Simulation summary

V3MoO6 in R3
functional: r²SCAN+U
remark: without LO-TO splitting
highest zone-center phonon frequency: 655 cm-1

Na2CN2 in C2/m
functional: r²SCAN
remark: without LO-TO splitting
highest zone-center phonon frequency: 2058 cm-1

Zn2SiO4 in Pc, monoclinic
functional: r²SCAN
remark: without LO-TO splitting
highest zone-center phonon frequency: 937 cm-1

LiGaTi2O6 in C2/m, monoclinic
functional: PBEsol
remark: without LO-TO splitting
highest zone-center phonon frequency: 705 cm-1

WO3 in R3c, rhombohedral
functional: r²SCAN
remark: without LO-TO splitting
highest zone-center phonon frequency: 1072 cm-1

GaAl3P2S3 in P21
functional: r²SCANh
remark: without LO-TO splitting
highest zone-center phonon frequency: 519 cm-1

CaGa3AlThN6 in P1, triclinic
functional: PBEsol
remark: without LO-TO splitting
highest zone-center phonon frequency: 746 cm-1

CaAl2O4 in P21/m, monoclinic
functional: r²SCAN
remark: without LO-TO splitting
highest zone-center phonon frequency: 703 cm-1

NaSnCl3 in R3c, rhombohedral
functional: r²SCAN+rVV10
remark: without LO-TO splitting
highest zone-center phonon frequency: 253 cm-1

BeGaAsTe in P3m1, trigonal
functional: r²SCAN+rVV10
remark: without LO-TO splitting
highest zone-center phonon frequency: 525 cm-1

Cs12Li5AuTa6O24 in Cm, monoclinic
functional: r²SCANh
remark: without LO-TO splitting
highest zone-center phonon frequency: 896 cm-1

HfO(SeO3) in C2/c, monoclinic
functional: r²SCAN+D4
remark: without LO-TO splitting
highest zone-center phonon frequency: 930 cm-1